{"compound": "baddeleyite-type HfO2", "system": "Ni_i center, overall spin moment 1 μB when the defect charge is -1, 0 μB when it is -2", "method": "DD-r2SCAN", "remark": "one charge is never the lowest (negative U); a lower electronic state was found; one vibration describes it poorly; the carrier changes its orbital on the way; such barriers missed their lab check, and real ones can be far lower", "ΔEb for electron capture, q = -1 (classical, from potential energy curves along the configuration coordinate) [eV]": 0.17, "activation barrier for capture of an electron at charge -1, Marcus model [eV]": 0.09}
{"compound": "Sn-doped antipolar orthorhombic Pbca ZrO2 with 6.25% of the cation sites occupied by Sn", "system": "epitaxially strained to the (111) plane of the polar phase at -2% biaxial strain, in its own lowest-energy orientation, single Zr30Sn2O64 SQS", "method": "DFT-PBEsol", "remark": "not checked against measurements", "shortest axis of the pseudocubic unit cell [Å]": 4.992, "intermediate edge length of the pseudocubic cell [Å]": 5.039, "maximum pseudocubic lattice parameter [Å]": 5.212}
{"compound": "non-crystalline In–Ga–Zn oxide with [In]:[Ga]:[Zn] = 2:1:1", "system": "O atom (bonded to 1 In and 2 Ga; 3.16 Å from the defect) at an O vacancy holding one H (charge -1; as H on metal; the missing O was bonded to 3 In and 1 Zn; nearest metals Zn at 1.7 Å, In at 1.9 Å, In at 2.0 Å, In at 2.4 Å and Ga at 3.7 Å)", "method": "HSE06 on r2SCAN geometries", "remark": "such values missed their lab check; a learned potential made the glass; it may ionize in a larger cell; metals trap two of the electrons, and in HSE06 such forms are almost never as stable as charge +1", "C_Q (e²qQ/h) of ¹⁷O [MHz]": 4.81}
{"compound": "non-crystalline In–Ga–Zn oxide with [In]:[Ga]:[Zn] = 2:3:1", "system": "O atom (bonded to 1 In and 2 Ga; 2.42 Å from the defect) at interstitial H (charge -1; as H on metal; nearest metals Zn at 1.7 Å, Ga at 2.0 Å, In at 2.2 Å, In at 2.3 Å and Zn at 2.9 Å)", "method": "LAK on r2SCAN geometries", "remark": "such values missed their lab check; a learned potential made the glass; usually not the lowest form at this charge", "C_Q (e²qQ/h) of ¹⁷O [MHz]": 4.32}